- HfTiSe4 (P2/m): r2SCAN+rVV10 ρ_calc 6.33 g/cm³, energy relative to competing phases 15 meV per atom, E_coh 5.14 eV per atom
- Mg5SeS4 (R-3m): r2SCAN meta-GGA ρ_calc 3.01 g/cm³, energy relative to competing phases 11 meV per atom, E_coh 3.92 eV per atom
- K2SnSe3 (P-1): r2SCAN+rVV10 ρ_calc 3.69 g/cm³, energy relative to competing phases 8 meV per atom, E_coh 3.28 eV per atom; vs measured: density = 3.53 g/cm³ (triclinic, single crystal, calculated from X-ray cell)
- BaUSi2O8 (Cmcm): r2SCAN+rVV10 ρ_calc 5.28 g/cm³, energy relative to competing phases 11 meV per atom, E_coh 6.64 eV per atom